## Ti2Ta3VC4 (C2)
PET-OMat-S (machine-learned potential) results
heat of formation: -0.67 eV/atom

## Ti2TaMo3 (Cmmm), +1% uniaxial strain along [100]
EAM (force field) results
min. optical phonon freq. at Γ (imag. as negative): 91.10 cm-1

## Ag2Ga3Al3 (R32)
OFR2 results
remark: doubtful: it includes the strain energy of another functional's geometry
heat of formation: 0.10 eV/atom

## CdPb3SSeTe2 (Cm)
PET-MAD-S 1.6 (machine-learned potential) results
min. optical phonon freq. at Γ (imag. as negative): 29.30 cm-1